1. P adatom on Ni(100): RPBE distance to the nearest Ni atom (at the easiest hop's saddle) 2.09 Å, height above the clean surface's outermost atom (at the easiest hop's saddle) 1.64 Å, Bader charge (at the easiest hop's saddle) -0.12 e, magnitude of its Hirshfeld spin moment (at the easiest hop's saddle) 0.01 μB